formula; symmetry; system; method; result
Ba2Pt4Ga3Sn; P-4m2; -; DFT (r2SCAN); "field gradient Vzz (Ba) 1.74 ×10²¹ V/m²; field gradient's asymmetry (Ba) 0.82; quadrupole coupling size (Ba) 9.94 MHz; highest NQR line (Ba) 5.50 MHz; field gradient Vzz (Sn) -8.58 ×10²¹ V/m²; field gradient's asymmetry (Sn) 0.00"
CdNpI6; P-31m; 237Np Mössbauer spectrum; r²SCAN+rVV10; isomer shift against NpAl2 (Np) 2 mm/s
Ag4AlZn15; P4/mmm; -; DFT (r2SCAN); "states at the Fermi level per eV per atom of its element (Ag 4d) 0.053; states at the Fermi level per eV per atom of its element (Zn 3d) 0.009; states at the Fermi level per eV per atom of its element (Al 3p) 0.32"
Co5Fe6Ir; Immm; -; DFT (r2SCAN); "nearest neighbours (Fe–Co) 2.44 Å; nearest neighbours (Fe–Ir) 2.53 Å"
BaSnSr; Pnma; -; r²SCAN shifted to the HSE06 gap; "theoretical onset above band gap 0.03 eV; onset of direct absorption at 10 per μm 1.36 eV; direct absorption at 589 nm 49 per μm; efficiency of an ideal solar cell 0.5 μm thick by direct absorption 12.0 %"
Al2GaSe6Sn; C2/c; -; r²SCAN+rVV10; "electron mass within layers 1.8 m_e; electron density of states mass 2.0 m_e; effective density of conduction states at 300 K 6.8e+19 per cm³; distance to the next conduction band of its spin 0.04 eV; hole mass 2.8 m_e; hole mass within layers 2.9 m_e"
AgCa3Ga2; Cmmm; -; DFT (r2SCAN); "field gradient Vzz (Ga) -0.71 ×10²¹ V/m²; field gradient's asymmetry (Ga) 0.28; quadrupole coupling size (Ga) 2.93 MHz; highest NQR line (Ga) 1.48 MHz"
Y2NpO6; Immm; -; r²SCAN+U; "electrons per atom (filled shells, O 2p) 4.7; band centre from the valence band top (filled shells, O 2p) -2.59 eV"